{"compound": "bare Pt(111) surface", "system": "one impact of a neutral 6.8 eV Xe atom, incident at 30° from the normal, on a line that passes 0.41 Å from Pt at the top and 0.81 Å from Pt 2.3 Å below the top, slab at 0 K, depths below the host's highest atom, negative above it", "method": "r²SCAN molecular dynamics", "remark": "one trajectory, not a mean", "instantaneous separation r between the projectile and its nearest neighbour at 129.6 fs [angstrom]": 2.62, "instantaneous separation r between the projectile and its nearest neighbour at 171.6 fs [angstrom]": 3.46, "instantaneous separation r between the projectile and its nearest neighbour at 207.6 fs [angstrom]": 3.88, "instantaneous separation r between the projectile and its nearest neighbour at 243.6 fs [angstrom]": 4.30, "instantaneous separation r between the projectile and its nearest neighbour at 279.6 fs [angstrom]": 4.73}
{"compound": "(2×1)-reconstructed silicon (100) surface with one chlorine atom bonded to each dimer atom", "system": "one impact of a neutral 50 eV Ar atom, incident at 75° from the normal, on a line that passes 0.97 Å from Cl 1.9 Å above the top and 0.70 Å from Cl 1.9 Å above the top, slab at 0 K, depths below the host's highest atom, negative above it", "method": "r²SCAN molecular dynamics", "remark": "one trajectory, not a mean", "instantaneous separation r between the projectile and its nearest neighbour at 25.9 fs [angstrom]": 2.70, "instantaneous separation r between the projectile and its nearest neighbour at 30.1 fs [angstrom]": 2.34, "instantaneous separation r between the projectile and its nearest neighbour at 51.5 fs [angstrom]": 2.11, "instantaneous separation r between the projectile and its nearest neighbour at 56.9 fs [angstrom]": 1.86, "instantaneous separation r between the projectile and its nearest neighbour at 69.5 fs [angstrom]": 2.83, "instantaneous separation r between the projectile and its nearest neighbour at 96.2 fs [angstrom]": 3.40}
{"compound": "bare W(110) surface", "system": "one impact of a neutral 25 eV Cl atom, projectile launched perpendicular to the surface, aimed to miss top-layer tungsten by 0.87 Å and tungsten 2.1 Å deep by 0.84 Å, 0 K substrate, depths taken from the highest host atom, negative above it", "method": "r²SCAN molecular dynamics", "remark": "one trajectory, not a mean", "instantaneous separation r between the projectile and its nearest neighbour at 31.5 fs [angstrom]": 1.90, "instantaneous separation r between the projectile and its nearest neighbour at 38.7 fs [angstrom]": 1.87, "instantaneous separation r between the projectile and its nearest neighbour at 45.4 fs [angstrom]": 2.21, "instantaneous separation r between the projectile and its nearest neighbour at 51.7 fs [angstrom]": 2.71, "instantaneous separation r between the projectile and its nearest neighbour at 58.2 fs [angstrom]": 3.17, "instantaneous separation r between the projectile and its nearest neighbour at 64.8 fs [angstrom]": 3.41}
{"compound": "adsorbate-free Si0.5Ge0.5(100) with p(2×2) dimer buckling", "system": "one impact of a neutral 50 eV Ar atom, incident at 75° from the normal, on a line that passes 1.98 Å from Ge at the top and 1.95 Å from Si 0.9 Å below the top, slab at 0 K, depths below the host's highest atom, negative above it", "method": "r²SCAN molecular dynamics", "remark": "one trajectory, not a mean", "instantaneous separation r between the projectile and its nearest neighbour at 0.8 fs [angstrom]": 3.87, "instantaneous separation r between the projectile and its nearest neighbour at 5 fs [angstrom]": 3.33, "instantaneous separation r between the projectile and its nearest neighbour at 9.2 fs [angstrom]": 2.83, "instantaneous separation r between the projectile and its nearest neighbour at 13.4 fs [angstrom]": 2.42, "instantaneous separation r between the projectile and its nearest neighbour at 17.7 fs [angstrom]": 2.15, "instantaneous separation r between the projectile and its nearest neighbour at 22 fs [angstrom]": 2.09}